Computed values

## Ga2B2N2SbAs (Pm)
vdW-DF-cx results
remark: doubtful: it includes the strain energy of another functional's geometry
energy of mixing from GaBNAs and GaBNSb in the Pmn21 structure: 27.15 meV/atom